{"formula": "hexagonal NbNi3", "sg": "P63/mmc", "case": "(0001) face, 4.3 Å thick layer", "xc": "TASK", "density of states within about 0.2 eV of the Fermi level [states/eV per atom]": 0.463}
{"formula": "cubic V3Ni", "sg": "Pm-3n", "xc": "BLYP", "density of states within about 0.4 eV of the Fermi level [states/eV per atom]": 1.386}